Q: What does PET-OMat-S (machine-learned potential) give for CaPbMo2O8 in I-4?
A: The G_VRH is 27.47 GPa, the VRH Young's modulus is 72.73 GPa, the highest zone-center phonon frequency of the computed cell is 808.4 1/cm, the energy relative to the composition-weighted average of CaMoO₄ and PbMoO₄ in their I41/a forms is 9.223 meV per atom, the Poisson's ratio (Voigt–Reuss–Hill average) is 0.324 and the aggregate compressional wave velocity VP is 4.414 km/s.

Q: What does r2SCAN+SOC give for Mo₄W₃Nb₄ in C2/m?
A: The D(E) averaged from about 0.4 eV below to about 0.4 eV above EF is 0.518 states/eV per atom.

Q: What does PBEsol give for Ga at the Pt position (GaPt) (site 1 of 3) in CuNi₄Pt₅ in P4/mmm (20% Ga)?
A: The D(E) averaged from about 0.4 eV below to about 0.4 eV above EF is 1.096 states/eV per atom, the electron spin polarization in an energy window around EF is -25.89 %, the net magnetic moment of the simulation cell (spin only) is 2.649 μB and the maximum local spin moment is 0.763 μB.

Task: estimate the PBEsol result for InTi₃ in I4/mmm.
Answer: formation energy -0.17 eV/atom

Task: estimate the PBEsol result for As at the Si position (AsSi) in PtY₃Mg₃Si₂ in P31m (1 in 12).
Answer: substitutional energy -1.16 eV

Q: What does r2SCAN+D4 give for a neutral O vacancy (VO) (site 4 of 4) in kaliochalcite (KH₃Cu₂S₂O₁₀) (36-atom cell, from the pure elements) (remark: doubtful: it includes the strain energy of another functional's geometry)?
A: The ΔEf is 3.13 eV.

Task: estimate the LDA result for Na at the Sb position (NaSb) in SnSb₂Te₄ in R3̄m (1 in 8) (remark: doubtful: it includes the strain energy of another functional's geometry).
Answer: substitutional energy -0.89 eV

Task: estimate the HSE06 result for the (010) surface of WMo4Ge10 in Fmmm (8.2 Å film).
Answer: work function φ 4.47 eV

Q: What does PBEsol give for the (110) facet of FeMn₂ in C2/m (11.7 Å film) (remark: doubtful)?
A: The calculated bandgap is 0.00 eV.

Task: estimate the HSE06 result for the (010) facet of Pt₂Ti in Immm (11.3 Å film).
Answer: D(E) averaged from about 0.2 eV below to about 0.2 eV above EF 0.559 states/eV per atom

Q: What does r2SCAN give for a neutral C vacancy (VC) in Cr₂Ti₃C₂N₃ in R3̄m (40-atom cell, from the pure elements)?
A: The ΔEf is 1.22 eV.

Task: estimate the PBEsol result for Mn at the Bi position (MnBi) in BiLa₄As₂Se in P2/m (1 in 4).
Answer: substitutional energy 4.38 eV

Task: estimate the N12 result for Zn at the Ga position (ZnGa) (14-fold site) in Ga₄PtIr₃ in P4/mmm (1 in 16).
Answer: D(E) averaged from about 0.4 eV below to about 0.4 eV above EF 0.267 states/eV per atom

Q: What does MN12-SX give for antifluorite K₂Po?
A: The calculated largest energy gap near the Fermi level is 1.736 eV and the calculated energy separation between the highest filled and lowest empty states is 1.736 eV.

Q: What does HISS give for Bi at the S position (BiS) (site 2 of 2) in a sheet of Sn₃S₅Se (1 in 20) (remark: doubtful)?
A: The electron affinity χ is 5.65 eV.

Task: estimate the HSE06 result for a (112̄0)-oriented film of Zn₂YBaGe₂ (about 8 Å thick (on the ordered crystal's own axes), with Li for the outermost Zn).
Answer: D(E) averaged from about 0.2 eV below to about 0.2 eV above EF 0.199 states/eV per atom